Calculated properties

ordered MgTe0.5Se0.5 (R3m); r2SCAN+rVV10 and r2SCAN; highest longitudinal piezoelectric constant e 0.25 C/m2; maximum d_33 over all directions 5.2 pC/N; highest shear-mode piezoelectric charge coefficient 8.5 pC/N; magnitude of d_h 0.5 pC/N; max. longitudinal piezo voltage constant g 81.7 mV m/N; highest electromechanical coupling constant K² (thickness mode) 1.3 %